Simulation summary

## non-crystalline In–Ga–Zn oxide with [In]:[Ga]:[Zn] = 1:2:1, Ga atom (with a share of the trapped electrons; neighbours O at 1.86, 1.90 and 1.91 Å; nearest metal In at 2.60 Å; 3.02 Å from the defect) at an O vacancy holding one H (charge -1; as H on metal; the missing O was bonded to 1 In, 1 Ga and 1 Zn; nearest metals Ga at 1.7 Å, In at 2.1 Å, Zn at 2.5 Å, Ga at 2.9 Å and Ga at 3.1 Å)
LAK on r²SCAN geometries results
remark: such values missed their lab check; a learned potential made the glass; it may ionize in a larger cell; metals trap two of the electrons, and in HSE06 such forms are almost never as stable as charge +1; the sign means little, as η is near 1
⁷¹Ga quadrupole coupling C_Q (eQV_zz/h): -15.7 MHz
asymmetry η_Q of the quadrupole coupling tensor: 0.92

## underdense amorphous InGaZnO4 of density 5.53 g/cm³, Ga atom (bonded to 4 O; 3.77 Å from the defect) at an O vacancy (charge +2; the missing O was bonded to 1 In, 1 Ga and 1 Zn; nearest metals Ga at 2.0 Å, Zn at 2.1 Å, In at 2.3 Å, Ga at 2.6 Å and Ga at 3.3 Å)
LAK on r²SCAN geometries results
remark: such values missed their lab check; a learned potential made the glass; includes a lasting rearrangement of the glass
⁷¹Ga quadrupole coupling C_Q (eQV_zz/h): -16.5 MHz

## non-crystalline In–Ga–Zn oxide with [In]:[Ga]:[Zn] = 2:1:2, Ga atom (bonded to 4 O; 2.58 Å from the defect) at an O vacancy (charge +2; the missing O was bonded to 1 In and 2 Ga; nearest metals Ga at 2.6 Å, In at 2.7 Å, Ga at 2.8 Å, Zn at 3.3 Å and Ga at 3.3 Å)
HSE06 on r²SCAN geometries results
remark: such values missed their lab check; a learned potential made the glass
⁷¹Ga quadrupole coupling C_Q (eQV_zz/h): 39.8 MHz

## non-crystalline In–Ga–Zn oxide with [In]:[Ga]:[Zn] = 1:1:2, Ga atom (bonded to 4 O and 1 H; to 4 O without the defect; 1.78 Å from the defect) at an O vacancy holding one H (charge -1; as H on metal; the missing O was bonded to 2 Ga and 1 Zn; nearest metals In at 1.8 Å, Zn at 2.1 Å, Ga at 2.7 Å, In at 3.0 Å and Ga at 3.1 Å)
HSE06 on r²SCAN geometries results
remark: such values missed their lab check; a learned potential made the glass; it may ionize in a larger cell; metals trap two of the electrons, and in HSE06 such forms are almost never as stable as charge +1
⁷¹Ga quadrupole coupling C_Q (eQV_zz/h): 23.1 MHz

## non-crystalline In–Ga–Zn oxide with [In]:[Ga]:[Zn] = 1:4:1, Ga atom (bonded to 5 O at 1.83 to 2.18 Å), undefected host, quenched structure no. 1
DFT-r2SCAN results
remark: such values missed their lab check; a learned potential made the glass
⁷¹Ga quadrupole coupling C_Q (eQV_zz/h): -24.2 MHz
asymmetry η_Q of the quadrupole coupling tensor: 0.88

## non-crystalline In–Ga–Zn oxide with [In]:[Ga]:[Zn] = 3:2:1, Ga atom (bonded to 4 O; 2.61 Å from the defect) at an O vacancy (charge 0; the missing O was bonded to 2 In and 1 Ga; nearest metals In at 1.8 Å, In at 2.3 Å, Ga at 2.6 Å, Ga at 3.0 Å and Ga at 3.3 Å)
LAK on r²SCAN geometries results
remark: such values missed their lab check; a learned potential made the glass; it may ionize in a larger cell
⁷¹Ga quadrupole coupling C_Q (eQV_zz/h): 23.9 MHz

## amorphous Ga2O3, Ga atom (bonded to 5 O; 3.47 Å from the defect) at an O vacancy (charge +2; the missing O was bonded to 3 Ga; nearest metals Ga at 1.7 Å, Ga at 2.0 Å, Ga at 2.0 Å, Ga at 3.0 Å and Ga at 3.5 Å)
DFT-r2SCAN results
remark: such values missed their lab check; a learned potential made the glass; includes a lasting rearrangement of the glass
⁷¹Ga quadrupole coupling C_Q (eQV_zz/h): -20.5 MHz
asymmetry η_Q of the quadrupole coupling tensor: 0.70

## non-crystalline Ga-Zn oxide of metal composition Ga:Zn = 2:1, Ga atom (bonded to 5 O; to 4 O without the defect; 2.91 Å from the defect) at interstitial H (charge -1; as a hydroxyl; nearest metals Ga at 2.4 Å, Zn at 2.4 Å, Ga at 2.7 Å, Ga at 2.9 Å and Ga at 2.9 Å)
HSE06 on r²SCAN geometries results
remark: such values missed their lab check; a learned potential made the glass; metals trap two of the electrons, and in HSE06 such forms are almost never as stable as charge +1; includes a lasting rearrangement of the glass
⁷¹Ga quadrupole coupling C_Q (eQV_zz/h): 16.5 MHz